First-principles data

GGA-PBEsol gives LiBeSb [#186] an enthalpy of formation of -0.27 eV atom⁻¹.

GLLB-SC gives HfSn3O8 [C2/m] a hole conductivity effective mass (directional harmonic mean) of 1.753 m_0.

PBE+U predicts that titanium orthosilicate (TiSiO4) [#216] has an arithmetic mean of the Voigt and Reuss shear moduli of 24.46 GPa, a polycrystalline Young's modulus (Hill) of 68.15 GPa, an elastic modulus C11 of 127.3 GPa, an elastic modulus C12 of 95.71 GPa and an elastic modulus C44 of 32.82 GPa.

GGA-PBEsol predicts that 3C-carborundum has an energy per atom referenced to the P63mc structure of 0.99 meV atom⁻¹.

revPBE predicts that TiW [Cmmm] (+2% biaxial strain in the (001) plane, other dimensions held) (remark: without LO-TO splitting) has a top zone-centre optical mode of 205 cm⁻¹.

DFT-LDA predicts that Th2Zn [I4/mcm] (remark: doubtful) has a mean density of states in a window of roughly ±0.2 eV centred on EF of 1.175 states/eV per atom.

Experimentally, unstrained HfSiO4 (amorphous) has a band gap of 6.0 eV. GW (G0W0@PBE) gives hafnium(IV) silicate (HfSiO4) [#65] (-2.4% (100) biaxial strain) a calculated Eg of 3.56 eV.

SevenNet-0 (machine-learned potential) gives RbNaHI [P4mm] (+2% uniaxial strain along [001]) a strain energy of 0.777 meV atom⁻¹ and a uniaxial normal stress (compression negative) of 0.341 GPa.

GGA-PBEsol gives Zr4As5P3 [#6] ([010]–[100] shear strain: +2.25%) a mean density of states in a window of roughly ±0.4 eV centred on EF of 0.184 states/eV per atom.

GGA-PBEsol gives W3GeSi5 [#8] (-1.5% strain applied along the [010] axis) a calculated Eg of 0.00 eV.

Stillinger-Weber (force field) predicts that Zn4SSe2Te [#25] has a cell volume per atom of 23.6 Å3/atom.

PET-OMat-S (machine-learned potential) gives FePtNi6 [#123] ((001)-plane biaxial strain: +4.5%, cell clamped out of plane) a strain energy of 55.25 meV atom⁻¹ and a mean in-plane stress σ∥ (positive = tensile) of 15.35 GPa.